DFT results

At the r2SCAN+rVV10 level, HgCdZn (I4mm) shows a magnetic moment of 0.00 Bohr magnetons per atom.
At the HSEsol level, HgGa2Si6Se2 (R-3m) shows a cell volume per atom of 23.2 Å³ per atom.